We ran PET-OMAD-S (machine-learned potential) on Mg2Cd8S6Te3Se (Pm, No. 6) and found that its ΔH_f is -0.6 eV per atom. We ran r²SCAN+rVV10 on cobalt phosphoselenide (Pca21, No. 29) and found that its ΔH_f is -0.5 eV per atom. We ran DFT (r2SCAN) on In8Bi3P5 (C2) and found that its ΔH_f is -0.1 eV per atom. When Ti2In3 (P4/m, No. 83) is calculated with PET-OMat-S (machine-learned potential), the ΔH_f is -0.1 eV per atom. When SrCa2PdAl3Ge2 (Amm2) is calculated with SG4, the ΔH_f is -0.6 eV per atom. When Ta4GaTe4S4 (F-43m, No. 216) is calculated with DFT (r2SCAN), the ΔH_f is -0.8 eV per atom. We ran hybrid DFT (HSE06) on Ta5Nb3N8 (Amm2, No. 38) and found that its ΔH_f is -1.2 eV per atom. When Li2RaGeSe4 (I-42m, No. 121) is calculated with PET-MAD-S 1.6 (machine-learned potential), the ΔH_f is -1.3 eV per atom. When LaPd4Sn2 (I4/mcm, No. 140) is calculated with PET-OMat-S (machine-learned potential), the ΔH_f is -0.7 eV per atom. We ran rMS-RPBEl on BaNiSi (P4/nmm, No. 129) (remark: doubtful: it includes the strain energy of another functional's geometry) and found that its ΔH_f is -0.5 eV per atom. When cesium nonachlorodibismuthate (P321, No. 150) is calculated with DFT-PBEsol, the ΔH_f is -1.5 eV per atom. We ran hybrid DFT (HSE06) on Pd5Cu7 (C2/m, No. 12) (remark: doubtful: it includes the strain energy of another functional's geometry) and found that its ΔH_f is -0.2 eV per atom.